Calculated properties

Crystal & Case & Theory & Remark & Isotropic hyperfine coupling a_iso of gallium-69 [MHz] & Principal ⁶⁹Ga hyperfine coupling constant of smallest magnitude [MHz] & Gallium-69 principal hyperfine parameter A of intermediate magnitude [MHz] & Largest-magnitude principal value of the ⁶⁹Ga hyperfine tensor [MHz] \\
\hline
a-Ga-Zn-O (cation ratio Ga:Zn = 2:1) & Ga atom (neighbours O at 1.82, 1.86, 1.90 and 1.94 Å; nearest metal Ga at 3.13 Å; 3.87 Å from the defect) at an O vacancy holding one H (charge 0; as H on metal; the missing O was bonded to 2 Ga and 2 Zn; nearest metals Ga at 1.8 Å, Ga at 2.0 Å, Zn at 2.1 Å, Zn at 2.7 Å and Zn at 2.8 Å) & r²SCAN & not checked against measurements; a learned potential made the glass; this method's Ga and In couplings were 30 to 70% too small in two measured radicals; the isotropic part lacks core polarization; this form is never the stable one in HSE06 & 221 & 217 & 217 & 229 \\
am-Ga2O3 & Ga atom (neighbours O at 1.83, 1.84 and 1.91 Å; H at 1.58 Å; nearest metal Ga at 3.04 Å; 1.58 Å from the defect) at an O vacancy with one H 3.4 Å away (charge 0; as H on metal; the missing O was bonded to 3 Ga; the metals nearest to the vacant site are Ga at 2.2 Å, Ga at 2.4 Å, Ga at 2.6 Å, Ga at 3.1 Å and Ga at 3.3 Å) & r²SCAN & not checked against measurements; a learned potential made the glass; this method's Ga and In couplings were 30 to 70% too small in two measured radicals; the isotropic part lacks core polarization; this form is never the stable one in HSE06 & 11.0 & 5.5 & 5.6 & 22.0 \\
a-Ga-Zn-O (cation ratio Ga:Zn = 5:1) & Ga atom (neighbours O at 1.79, 1.79 and 1.83 Å; nearest metal Ga at 2.73 Å; 1.98 Å from the defect) at an O vacancy with one H 2.2 Å away (charge 0; as H on metal; the missing O was bonded to 2 Ga and 1 Zn; the metals nearest to the vacant site are Ga at 1.8 Å, Ga at 2.0 Å, Zn at 2.4 Å, Ga at 3.1 Å and Ga at 3.1 Å) & r²SCAN & not checked against measurements; a learned potential made the glass; this method's Ga and In couplings were 30 to 70% too small in two measured radicals; the isotropic part lacks core polarization; this form is never the stable one in HSE06 & 515 & 456 & 459 & 630 \\
a-Ga-Zn-O (cation ratio Ga:Zn = 1:1) & Ga atom (neighbours O at 1.83, 1.83, 1.86 and 1.86 Å; nearest metal Ga at 3.05 Å; 4.16 Å from the defect) at an O vacancy with one H 3.2 Å away (charge 0; as H on metal; the missing O was bonded to 2 Ga and 1 Zn; the metals nearest to the vacant site are Ga at 1.6 Å, Zn at 1.7 Å, Zn at 2.6 Å, Ga at 3.1 Å and Ga at 3.2 Å) & LAK on r2SCAN geometries & not checked against measurements; a learned potential made the glass; the isotropic part lacks core polarization; this form is never the stable one in HSE06 & 31.3 & 29.2 & 29.6 & 35.1 \\
non-crystalline In–Ga–Zn oxide with [In]:[Ga]:[Zn] = 1:4:1 & Ga atom (neighbours O at 1.84, 1.86, 1.87 and 1.89 Å; nearest metal Ga at 2.84 Å; 6.2 Å from the defect) at an O vacancy holding one H (charge 0; as H on metal; the missing O was bonded to 1 In, 1 Ga and 1 Zn; nearest metals Zn at 2.3 Å, Ga at 2.4 Å, In at 2.6 Å, Ga at 2.9 Å and Zn at 3.1 Å) & LAK on r2SCAN geometries & not checked against measurements; a learned potential made the glass; the isotropic part lacks core polarization; this form is never the stable one in HSE06 & 54.4 & 52.2 & 52.6 & 58.3 \\